Simulation summary

## amorphous ZrO2–SiO2 (79 mol% ZrO2, 21 mol% SiO2)
r²SCAN results
remark: a learned potential made the glass
static dielectric constant: 19.2

## amorphous Ga14Ge21.5Se12.3S52.2 (at.%)
r2SCAN+D3 results
remark: a learned potential made the glass
formation energy: -0.396 eV/atom

## amorphous Si86Zr14 oxynitride with 76% N
r2SCAN+rVV10 results
remark: a learned potential made the glass
density: 3.349 g/cm³
Young's modulus: 194 GPa
mean coordination of the cations: 4.27
mean bond length: 1.811 Å
formation energy: -1.57 eV/atom

## amorphous Zn36Ga32Sn25Ge7 oxide
r²SCAN results
remark: a learned potential made the glass
static dielectric constant: 12.8

## amorphous (Al2O3)0.286(SiO2)0.357(P2O5)0.143(TiO2)0.214
r2SCAN+rVV10 results
remark: a learned potential made the glass
density: 2.672 g/cm³
Young's modulus: 83.0 GPa
mean coordination of the cations: 4.26
mean bond length: 1.711 Å
formation energy: -2.97 eV/atom

## amorphous In7Ge25Se68 (at.%)
r2SCAN with HSE06's shift results
remark: a learned potential made the glass; this method failed a lab check: Tauc gap, between like materials
computed Tauc gap: 1.55 eV

## amorphous (Nb2O5)0.258(TiO2)0.314(TeO2)0.428
r²SCAN results
remark: a learned potential made the glass
static dielectric constant: 23.0

## amorphous Hf69Al21Y10 oxide
r²SCAN results
remark: a learned potential made the glass
static dielectric constant: 16.2

## amorphous Mo80Zr20
r²SCAN results
remark: a learned potential made the glass
density: 9.056 g/cm³
mean coordination: 12.8
mean bond length: 2.955 Å
formation energy: 0.252 eV/atom

## amorphous Sn79Ga13In8 oxide
r2SCAN with HSE06's shift results
remark: a learned potential made the glass
refractive index at 633 nm: 2.078

## amorphous Si95Sr5 oxynitride with 48% N
r²SCAN results
remark: a learned potential made the glass
static dielectric constant: 6.57

## amorphous Ge21Sb6Se73 (at.%)
r2SCAN with HSE06's shift results
remark: a learned potential made the glass; this method failed a lab check: Tauc gap, between like materials
computed Tauc gap: 1.59 eV

## amorphous Hf72Si28 oxynitride with 10% N
r²SCAN results
remark: a learned potential made the glass
static dielectric constant: 14.7

## amorphous (Al2O3)0.39(La2O3)0.305(HfO2)0.305
r2SCAN+rVV10 results
remark: a learned potential made the glass
density: 5.622 g/cm³
Young's modulus: 108 GPa
mean coordination of the cations: 5.62
mean bond length: 2.169 Å
formation energy: -3.54 eV/atom

## amorphous Hf0.77Zr0.09Si0.08Al0.06O1.38N0.39
r2SCAN with HSE06's shift results
remark: a learned potential made the glass
computed Tauc gap: 4.08 eV
refractive index at 633 nm: 2.216

## amorphous Si52H26N22 (2.080 g/cc)
r2SCAN+rVV10 results
remark: a learned potential made the glass
Young's modulus: 85.1 GPa
mean coordination: 3.68
mean bond length: 2.049 Å
formation energy: -0.280 eV/atom
pressure: -0.52 GPa